First-principles data

We ran optB86b-vdW on TaTi3O8 (Pmmm) and found that its DOS within ~0.4 eV of EF is 0.515 states/eV per atom.
When Si2GeS6 (C2) is calculated with DFT (PBEsol) (remark: doubtful), the direction-averaged hole mass mh (harmonic mean) is 2.674 m_e.
We ran revPBE on the (100) face of Pt2InAs (Pmn21) (7.4 Å thin film) and found that its work function Φ is 4.42 eV.
When the (10-10) surface of ScHfSi (P63/mmc) (16.1 Å film) is calculated with DFT (PBE) (remark: doubtful: it includes the strain energy of another functional's geometry), the surface energy γ is 1.55 J m-2.